Simulation summary

## monoclinic Ti₅N [C2/c, monoclinic]
OFR2 results
density of states within about 0.4 eV of the Fermi level: 0.888 states/eV per atom

## CaPb₂Br₆, selenium substitutional on bromine (Se_Br) (next to 3 Pb) in a sheet, 1 in 18
HISS results
ionization energy: 7.59 eV

## Rb2CrF6 [Fm-3m], neutral F vacancy, 36-atom cell
r²SCAN results
density of states within about 0.4 eV of the Fermi level: 0.197 states/eV per atom
spin polarisation near the Fermi level: 100 %
net spin moment of the cell: 9 μB
largest spin moment on one atom: 2.164 μB

## LaCu3 [P63/mmc]
PBEsol results
formation energy: -0.06 eV per atom

## monoclinic Cu₄Zn₂Si₂S₆TeSe [Pm, monoclinic]
SevenNet-0 (machine-learned potential) results
formation energy: -0.46 eV per atom

## tetragonal Mn₂AlSi [I4/mmm, tetragonal], (100) face, 3.7 Å film
r²SCAN results
magnetic moment: 1.77 μB per atom

## Mg4PdAl, (100) film, about 10 Å thick
HSE06 results
work function: 3.53 eV

## orthorhombic ZnTa₂SO₅ [Amm2, orthorhombic], close pair
r2SCAN+SOC results
interaction energy of the pair (negative for attraction): -0.885 eV

## orthorhombic Ta₃Al [Cmcm, orthorhombic], (001) face, 4.7 Å film
r²SCAN results
surface energy: 2.41 J/m²

## SnGe7C2 [I-4m2]
PET-OMAD-S (machine-learned potential) results
remark: without LO-TO splitting
highest zone-center phonon: 526 cm⁻¹

## cubic U₃Sb₄ [I4̄3d, cubic], zirconium substitutional on uranium (Zr_U), 1 in 12
PBEsol results
substitution energy: -0.98 eV

## MgZrRhIn [F-43m]
PBEsol results
remark: doubtful
mean electronic relative permittivity: 23.15
long-wavelength refractive index (mean over directions): 4.811

## Hf4GePN2 [P-6m2], (11-20) surface, 8.2 Å film
r²SCAN results
work function: 3.55 eV

## monoclinic Si₂CN₄ [Pc, monoclinic], palladium substitutional on silicon (Pd_Si), 1 in 8
WC results
remark: doubtful: it includes the strain energy of another functional's geometry
substitution energy: 7.07 eV

## tetragonal WCo₈ [I4/mmm, tetragonal]
PBEsol results
remark: without LO-TO splitting
highest zone-center phonon: 292 cm⁻¹

## orthorhombic Mg₃ZnSe₃Te [Pmm2, orthorhombic]
PBEsol results
remark: doubtful
hole mass (harmonic mean over directions): 0.694 m_e

## trigonal Mo₂V₂S₇Te [P3m1, trigonal], neutral molybdenum-site vacancy (v_Mo) (6-fold site), 36-atom cell
PBEsol+DMFT results
largest lasting moment of a d shell in the paramagnet: 0.517 μB
largest instantaneous moment of a d shell: 1.823 μB

## triclinic Zr₆Ni₂Si₅Ge [P1, triclinic], close pair
r²SCAN results
lattice constant a: 5.304 Å
lattice constant b: 7.612 Å
lattice constant c: 12.37 Å
shortest distance between the two Ge atoms: 2.562 Å

## trigonal Ga₄Al₄TeSe₇ [P3m1, trigonal], neutral selenium-site vacancy (V_Se) (site 7 of 7), 48-atom cell, from the pure elements
r2SCAN+D4 results
formation energy: 3.42 eV

## rhombohedral Bi₂SbTe [R3̄m, rhombohedral], (112̄0) face, 13.8 Å film
MGGAC results
remark: doubtful
density of states within about 0.2 eV of the Fermi level: 0.287 states/eV per atom

## monoclinic Pt₂Fe₂NiSi₂ [Cm, monoclinic]
r²SCAN results
mean distance from Ni to its 12 nearest neighbours: 2.628 Å
mean distance from Fe to its 12 nearest neighbours: 2.647 Å

## rhombohedral Hf₃RhS₆ [R3̄, rhombohedral], (112̄0) face, 6.1 Å film
r²SCAN results
mean distance to the nearest neighbour: 2.412 Å
distance between the film's outermost nuclei: 5.822 Å
shortest distance between two atoms: 2.344 Å

## alpha-tellurium dioxide [P4₁2₁2, tetragonal], molybdenum substitutional on tellurium (Mo_Te), 12.5% Mo
PBEsol results
remark: doubtful: differences from other cells or methods may come from unequal k-meshes, smearings or other settings
largest spin moment on one atom: 1.081 μB

## orthorhombic YAuAgIn [Imm2, orthorhombic]
PBEsol results
density of states within about 0.4 eV of the Fermi level: 0.369 states/eV per atom
shear modulus (Hill average): 26.80 GPa
Young's modulus (Hill average): 73.75 GPa
Poisson's ratio (Hill average): 0.376
longitudinal speed of sound in a polycrystal: 3.603 km/s
transverse speed of sound in a polycrystal: 1.606 km/s

## Zr3Ta2C5, (100) film, about 14 Å thick ({211} on the underlying cubic axes)
HSE06 results
calculated band gap: 0.00 eV

## hexagonal TiCoSi [P6̄2m, hexagonal], manganese substitutional on titanium (Mn_Ti), 11.1% Mn
HISS results
density of states within about 0.4 eV of the Fermi level: 0.255 states/eV per atom
spin polarisation near the Fermi level: -2.97 %
net spin moment of the cell: 14.16 μB
largest spin moment on one atom: 4.148 μB

## cubic Ra₂Si [Fm3̄m, cubic], (111) face, 9.3 Å film
HSE06 results
remark: doubtful: it includes the strain energy of another functional's geometry
surface energy: 0.29 J/m²

## hexagonal BaZnSi [P6₃/mmc, hexagonal], (112̄0) face, 8.6 Å film
HSE06 results
calculated smallest direct gap: 0.427 eV

## triclinic BiSb₂GaTe₆ [P1, triclinic], arsenic substitutional on tellurium (As_Te) (site 2 of 6), 1 in 18
rVV10 results
remark: doubtful: the cells may differ in a second way, such as a distortion that only some of them made, so their differences needn't come from the stated change
density of states within about 0.4 eV of the Fermi level: 0.345 states/eV per atom

## tetragonal URu₂Si₂ [I4/mmm, tetragonal], (100) face, 8.2 Å film
N12 results
remark: not the ground state
density of states within about 0.2 eV of the Fermi level: 1.362 states/eV per atom
spin polarisation near the Fermi level: 48.45 %
largest spin moment on one atom: 2.084 μB

## orthorhombic CoNiGe₄ [Fmmm, orthorhombic], tin substitutional on germanium (Sn_Ge), 1 in 16
PET-OMAD-S (machine-learned potential) results
substitution energy: 0.36 eV

## triclinic TiMo₆CrN₈ [P1̄, triclinic]
r²SCAN results
density of states within about 0.4 eV of the Fermi level: 0.390 states/eV per atom